DFT results

LaIn2 (Fd-3m) by r²SCAN => ΔHf -0.63 eV per atom